DFT results

formula & case & functional & remark & result \\
\hline
gaseous AlH(NEt2)⁺ & singlet, cation of: (diethylamido)hydridoaluminium & ωB97X-D3(BJ) & - & ZPE correction 3.977 eV \\
gaseous MoCl3Br & name: bromotrichloromolybdenum & ωB97X-D3(BJ) & - & ZPE correction 0.130 eV; minimum harmonic frequency ω$_{min}$ 81 cm^-1; harmonic wavenumber of the highest-frequency mode 452 cm^-1 \\
gaseous SH(NMe2)⁻ & doublet, in loosely held pieces, anion of: (dimethylamido)hydridosulfur & ωB97X-D3(BJ) & - & ZPE correction 2.327 eV \\
gaseous GeMe2Et⁺ & singlet, cation of: ethyldimethylgermanium & ωB97X-D3(BJ) & - & ZPE correction 3.768 eV \\
gaseous IrCp(PF3)⁻ & doublet, anion of: (cyclopentadienyl)(trifluorophosphine)iridium & ωB97X-D3(BJ) & - & ZPE correction 2.532 eV \\
gaseous AsClBr2 & name: dibromochloroarsine & ωB97X-D3(BJ) & - & ZPE correction 0.090 eV \\
gaseous CF4⁺ & doublet, in loosely held pieces, cation of: carbon tetrafluoride & ωB97X-D3(BJ) & - & ZPE correction 0.409 eV; minimum harmonic frequency ω$_{min}$ 70 cm^-1; harmonic wavenumber of the highest-frequency mode 1672 cm^-1 \\
gaseous BMe2(O2CH)⁻ & doublet, anion of: (formato)dimethylborane & ωB97X-D3(BJ) & the ion is at best metastable & ZPE correction 2.706 eV \\